First-principles data

ordered Sn0.25Ge0.75(010) surface in Imm2, orthorhombic, 20.5 Å film, hydrogen-capped; DFT (r2SCAN); work function: 4.30 eV
YbIr, (110) film, about 12 Å thick, with Ag for the outermost Ir; DFT (r2SCAN); work function: 3.36 eV
InTi4SbN2(11-20) surface in P-6m2, hexagonal, 4.7 Å film; r2SCAN+D3(BJ)-ATM; work function: 3.85 eV
PtRu6(100) surface in C2/m, monoclinic, 8.8 Å film; DFT (PBEsol); work function: 4.76 eV
Pt2Si3(10-10) surface in P63/mmc, hexagonal, 10.1 Å film; DFT (PBEsol); work function: 4.93 eV
Al3Sc5(100) surface in I4/mmm, tetragonal, 6.5 Å film; hybrid DFT (HSE06); work function: 3.33 eV
Mo2Ni in I4/mcm, (101) surface, 5.5 Å film; DFT (r2SCAN); work function: 4.53 eV
TiRu2Ni3Al4, (110) film, about 8 Å thick; MS-PBEl; work function: 4.55 eV
FeNi2 in Cmcm, (001) surface, 3.5 Å film; HISS (remark: doubtful: the cells may be in different spin or electronic states, so their differences needn't come from the stated change); work function: 3.92 eV
Al2CuPd6(100) surface in Fmmm, orthorhombic, 6.0 Å film; hybrid DFT (HSE06); work function: 4.65 eV
Lu2Pt in Pnma, (010) surface, 9.2 Å film; hybrid DFT (HSE06); work function: 3.17 eV
BiRhSr(010) surface in P21/m, monoclinic, 6.8 Å film; DFT (PBEsol); work function: 3.43 eV
In5Bi in R32, (10-10) surface, 9.9 Å film; hybrid DFT (HSE06) (remark: doubtful: the cells may differ in a second way, such as a distortion that only some of them made, so their differences needn't come from the stated change); work function: 3.87 eV
RhAuGa3 in C2/m, (110) surface, 4.4 Å film; optB88-vdW; work function: 4.74 eV
Al2Pd8Hf(001) surface in Immm, orthorhombic, 18.2 Å film; DFT (r2SCAN); work function: 4.71 eV
Mg3RhCu2In3 in P-62m, (10-10) surface, 13.1 Å film; HISS; work function: 4.14 eV